Simulation summary

When MgSiP2 (Pna21) is calculated with AM05, the electron effective mass is 0.52 electron masses.